{"compound": "(Sc,W)-codoped HfO2 in the non-polar Pbcn phase, with Sc on 6.25% and W on 3.12% of cation sites", "system": "fully relaxed Hf29Sc2WO64 supercell, one special quasi-random structure", "method": "HSE06 on r²SCAN+rVV10 geometries", "remark": "not checked against measurements", "calculated energy gap (counting any defect levels) [eV]": 4.49}
{"compound": "Pca2₁ HfO2 with 12.5% La on cation sites, compensated by vacancies on 3.12% of O sites", "system": "(001) layer biaxially strained by +2%, one Hf28La4O62 quasirandom cell, no configurational averaging", "method": "HSE06 on r²SCAN+rVV10 geometries", "remark": "not checked against measurements; the polar phase is strongly distorted", "calculated energy gap (counting any defect levels) [eV]": 5.39}
{"compound": "monoclinic Hf0.5Zr0.5O2, space group P21/c, with La on 6.25% and W on 3.12% of cation sites", "system": "fully relaxed Zr15Hf14La2WO64 supercell, one special quasi-random structure", "method": "r²SCAN+rVV10", "remark": "not checked against measurements", "calculated energy gap (counting any defect levels) [eV]": 2.91}
{"compound": "(Li, V) co-doped layered hexagonal AlN with 8.33% Li and 8.33% V on the cation sites, layers held flat", "system": "fully relaxed Al40Li4V4N48 supercell, one special quasi-random structure", "method": "HSE06 on r²SCAN+rVV10 geometries", "remark": "this method missed its lab check", "calculated energy gap (counting any defect levels) [eV]": 0.78}